Compound & System & Functional & Remark & Energy change on moving Ba out of the middle of the film, negative if favorable [eV per Ba] \\
\hline
free-standing TiO2 in the rutile structure (P42/mnm, (110) slab, thickness = 6 cation layers) & 2×1 in-plane supercell, bare slab, 1 Ba replacing Ti plus 1 O vacancy in a 38 Å² cell, dopants in the topmost cation layer & PBEsol on r²SCAN+rVV10 geometries & the same calculation in r2SCAN+rVV10 missed its lab check & -1.412 \\
freestanding (101)-oriented tetragonal ZrO2 (P42/nmc) thin film with a thickness of 6 cation layers & indexed using lattice constants 3.6 × 3.6 × 5.2 Å, uncoated, 1 V_O and 1 Zr-site Ba per lateral cell of 45 Å², dopants confined to the second cation plane from the top & one-shot HSE06 on r²SCAN+rVV10 orbitals and geometries & the same calculation in r2SCAN+rVV10 missed its lab check; includes the doped film's leaving its phase with the dopants in the middle & -0.324 \\